With GGA-PBE, we obtain for hexagonal lithium arsenide (11-20) in P6/mmm (6.8 Å thick) a mean distance to the nearest neighbour of 2.425 Å, a distance between the film's outermost nuclei of 4.782 Å and a shortest distance between two atoms of 2.402 Å.

With GGA-PBEsol, we obtain for the (100) surface of ScNbO4 in Pmn21 (8.5 Å film) a mean distance to the nearest neighbour of 1.891 Å, a distance between the film's outermost nuclei of 8.411 Å and a shortest distance between two atoms of 1.793 Å.

Calculations on trigonal In2BPSb2 (11-20) in P3m1 (4.2 Å thick) with GGA-PBE yield a mean distance to the nearest neighbour of 2.378 Å, a distance between the film's outermost nuclei of 3.165 Å and a shortest distance between two atoms of 2.209 Å.

Calculations on a (11-20)-oriented slab of tantalum nitride (thickness ~9 Å, W replacing the outermost Ta atoms) with GGA-PBE yield a mean distance to the nearest neighbour of 2.150 Å, a height between the outermost atoms of 7.098 Å and a distance from a replaced site to the nearest atom of the rest of the film of 2.046 Å.

Calculations on a (110)-oriented slab of boron phosphide (thickness ~10 Å, As replacing the outermost P atoms) with GGA-PBE yield a mean distance to the nearest neighbour of 1.944 Å, a height between the outermost atoms of 8.670 Å and a distance from a replaced site to the nearest atom of the rest of the film of 2.005 Å.

With GGA-PBEsol, we obtain for monoclinic Al6P4SbAs (010) in Cm (6.0 Å thick) a mean distance to the nearest neighbour of 2.379 Å, a distance between the film's outermost nuclei of 4.347 Å and a shortest distance between two atoms of 2.330 Å.

Calculations on the (11-20) surface of CuPt-ordered In2PAs in R3m (4.2 Å film) with GGA-PBEsol yield a mean distance to the nearest neighbour of 2.516 Å, a distance between the film's outermost nuclei of 2.803 Å and a shortest distance between two atoms of 2.483 Å.

Calculations on a (110)-oriented slab of MgRh intermetallic (thickness ~11 Å, Ir replacing the outermost Rh atoms) with GGA-PBEsol yield a mean distance to the nearest neighbour of 2.641 Å, a height between the outermost atoms of 9.123 Å and a distance from a replaced site to the nearest atom of the rest of the film of 2.599 Å.

With r2SCAN+D3(BJ), we obtain for a 2D form of monoclinic HfZrSe4 (hafnium zirconium selenide) in P2/c (1-layer-thick film) a mean distance to the nearest neighbour of 2.670 Å, a height between the outermost atoms of 3.125 Å, a lattice constant a of 6.530 Å and a lattice constant b of 7.558 Å.

With GGA-PBEsol, we obtain for the (010) surface of InSc2BN4 in Cm (8.6 Å film) a mean distance to the nearest neighbour of 1.770 Å, a distance between the film's outermost nuclei of 7.130 Å and a shortest distance between two atoms of 1.455 Å.

Calculations on the (001) surface of orthorhombic CaGe (calcium germanide) in Cmcm (3.9 Å thick) with DFT-LDA yield a mean distance to the nearest neighbour of 2.702 Å, a distance between the film's outermost nuclei of 2.087 Å and a shortest distance between two atoms of 2.419 Å.

Calculations on the (010) surface of Cd3HgZnTe5 in Cm (9.1 Å film) with GGA-PBEsol yield a mean distance to the nearest neighbour of 2.701 Å, a distance between the film's outermost nuclei of 7.384 Å and a shortest distance between two atoms of 2.578 Å.